compound	case	method	remark	result
Zn$_{2}$SiO$_{4}$ in the amorphous state	reaction Si-O + HF → Si-F + H-O of one molecule with one Si-O bond, for cleavage of one typical Si–O bond of length 1.63 Å, Si center bound to 4 O, departing O bound to 1 Si and 2 Zn, angles at O of 122° and 129° to the bond	r2SCAN+rVV10	a learned potential made the glass; other bonds change too; rough, as the saddle's unstable mode wasn't resolved; a higher saddle may lie on the way	transition-state ΔZPE with respect to the free molecule and the bare glass 0.11 eV
amorphous SiO2 with one OH group to six Si (modelled as Si36O75H6)	reaction Si-O + HF → Si-F + H-O of one molecule with one Si-O bond, at one 1.61 Å bond picked as typical, with the attacked Si bonded to 4 O, and the leaving O to 2 Si at an angle of 156° to the bond	r2SCAN+rVV10	the glass is a bond-switching model; rough, as the saddle's unstable mode wasn't resolved; the attacked bond doesn't fully break	transition-state ΔZPE with respect to the free molecule and the bare glass 0.05 eV
Si$_{2}$N$_{2}$O in the amorphous state	reaction Si-O + H2O → Si-OH + H-O of one molecule with one Si-O bond, single site chosen for low product energy, bond length: 1.67 Å, attacked Si coordination: 2 O + 2 N, leaving O coordination: 2 Si, bond angle at that O: 89°	r2SCAN+rVV10	a learned potential made the glass; the highest of 2 saddles	transition-state ΔZPE with respect to the free molecule and the bare glass 0.01 eV
BPSG (Si$_{28}$B$_{6}$P$_{4}$O$_{75}$ model, Si:B:P = 14:3:2)	reaction B-O + HCl → B-Cl + H-O of one molecule with one B-O bond, one site selected for a low-lying product, d(B–O) = 1.35 Å, ∠B–O–Si = 134°, attacked B with 3 O neighbors, leaving O with 1 B and 1 Si	r2SCAN+rVV10	the glass is a bond-switching model; the attacked bond doesn't fully break	transition-state ΔZPE with respect to the free molecule and the bare glass 0.08 eV; ZPE(products) − ZPE(free reactant molecule) − ZPE(empty glass) 0.09 eV